First-principles data

Crystal  Space group  System  Theory  Remark  Result
Zr3C  P6322  -  MS1  doubtful: the average over energy may be far from the value at the Fermi level itself, and can even change the other way  average DOS within approximately ±0.2 eV of the Fermi level 0.891 states/eV per atom
Fe6GaTl  P4/mmm  -  GGA-PBEsol  -  average DOS within approximately ±0.2 eV of the Fermi level 0.458 states/eV per atom; spin polarization near the Fermi level -43.79 %; maximum site-projected spin moment 2.425 Bohr magnetons; magnetocrystalline anisotropy energy (positive for an easy axis) 0.070 meV/atom; volumetric magnetocrystalline anisotropy K_mc (positive for easy axis, negative for easy plane) 0.884 MJ/m³; local orbital moment on the most magnetic species 0.064 Bohr magnetons
Pd2Co3Pt2Ni  I-4m2  ε_biax = -0.75% in the (100) plane  HSE  doubtful: the cells may differ in a second way, such as a distortion that only some of them made, so their differences needn't come from the stated change  average DOS within approximately ±0.2 eV of the Fermi level 0.310 states/eV per atom
Mg2ScAg  I4/mmm  -  v2-sregTM  -  average DOS within approximately ±0.2 eV of the Fermi level 0.534 states/eV per atom